Computed values

SrGa2Si2O8 (C2/c), Ga on Sr's site, in the growth that favours it most by r2SCAN with HSE06 band edges → ΔE_f(q = +1) with the Fermi energy at the VBM -0.46 eV, ΔE_f(q = 0) with the Fermi energy at the VBM 2.98 eV, ΔE_f(q = -1) with the Fermi energy at the VBM 6.07 eV
ZnTa2O6 (P42/mnm), F on O's site, site 8j at 0.3 0.3 0.32, in the growth that favours it most by r2SCAN with HSE06 band edges (remark: further charges may be stable) → ΔE_f(q = +1) with the Fermi energy at the VBM -2.98 eV
orthorhombic ZnGeN2 (#33) by r2SCAN with HSE06 band edges → p-type doping limit above the VBM 1.22 eV, n-type pinning energy below the conduction band minimum -0.03 eV
RbBaScSi3O9 (P21/c), self-trapped hole by r2SCAN → trapping energy E_trap 1.05 eV, level energy relative to the VBM (E − E_VBM) 2.46 eV, distortion energy E_dist 1.41 eV, barrier height for site-to-site hopping 0.53 eV